compound  case  functional  remark  frequency of the soft mode polarized along a [1/cm]  soft-mode frequency (E ∥ b) [1/cm]  soft-mode frequency along the c axis [1/cm]  soft-mode share of the a-axis lattice permittivity  soft-mode dielectric strength normalised to the sum over all polar phonons (E ∥ b)  soft-mode fraction of the ionic dielectric constant along c
a (101) superlattice of rutile TiO2 and ZrO2  1 and 3 cation planes in turn, stress-free, space group Pc, the ideal rutile cell's axes  r2SCAN+rVV10  this method missed its lab check; the cell is polar, so this may be a frozen ferroelectric's response; undoped rutile TiO2 comes out much too soft  200  183  213  0.40  0.29  0.16
8-formula-unit BaTiO$_{3}$ perovskite supercell with 4 Sr substituted for Ba and 4 Hf for Ti  one SQS realization, zero-stress geometry, s.g. P1, a ≤ b ≤ c in pseudocubic notation  PBEsol  the same calculation in r2SCAN+rVV10 missed its lab check; the cell is polar, so this may be a frozen ferroelectric's response  154  66  153  0.22  0.27  0.15